Computed values

[HSE06 + SOC] Sr2SnO4 in Cmce, holes: Seebeck coefficient at 300 K and a carrier concentration of 1e+18 cm⁻³ = 735 μV K⁻¹, Seebeck coefficient at 300 K and a carrier concentration of 1e+19 cm⁻³ = 537 μV K⁻¹, Seebeck coefficient at 300 K and a carrier concentration of 1e+20 cm⁻³ = 342 μV K⁻¹, Seebeck coefficient at 300 K and a carrier concentration of 1e+21 cm⁻³ = 169 μV K⁻¹
[r2SCAN] CaCu3Sn4O12 in Im-3, at T = 600 K: frequency below which phonons contribute 50% of κ_L = 60 cm-1, frequency below which phonons contribute 90% of κ_L = 281 cm-1
[r2SCAN] Na3MnH6 in Fm-3m: net magnetic moment μ = 0.20 μB/atom
[r2SCAN with HSE06 band edges] Ag2BiO3 in Pnn2, Cl on O's site, site 4c at 0.11 0.71 0.51, in equilibrium with the phases into which the crystal would decompose (remark: further charges may be stable): ΔE_f(q = +1) with the Fermi energy at the VBM = 0.70 eV